Calculated properties

ScInIrO6 (P-31c, #163) was studied in r2SCAN, where its Sc 3d electron count per atom (filled states) equals 1.2, its VBM-referenced center of mass of the occupied Sc 3d partial DOS equals -3.43 eV, its In 5s electron count per atom (filled states) equals 0.5, its VBM-referenced center of mass of the occupied In 5s partial DOS equals -5.79 eV, its In 5p electron count per atom (filled states) equals 0.7 and its VBM-referenced center of mass of the occupied In 5p partial DOS equals -4.31 eV.
Within r2SCAN, LaTaN2 (Pnma, #62) is found to have a La 5d electron count per atom (filled states) of 1.7, a mean energy of the filled lanthanum 5d states measured from the Fermi level of -3.42 eV, a La 4f electron count per atom (filled states) of 0.2, a mean energy of the filled lanthanum 4f states measured from the Fermi level of -2.69 eV, a Ta 5d electron count per atom (filled states) of 3.1 and a mean energy of the filled tantalum 5d states measured from the Fermi level of -3.93 eV.